[LDA] polar orthorhombic (Pca21) Hf₀.₅Zr₀.₅O₂ with Ba on 3.12% of the cation sites and compensating vacancies on 1.56% of the O sites, (111) film at -3% biaxial strain, one quasi-random Zr16Hf15BaO63 cell, uniform polarization reversal with oxygen crossing the cation planes, through Pbcm (remark: the same calculation in r2SCAN+rVV10 missed its lab check; real films switch at far lower fields): intrinsic coercive field from the path's steepest slope (forward) = 16.0 MV/cm, intrinsic coercive field from the path's steepest slope (backward) = 19.0 MV/cm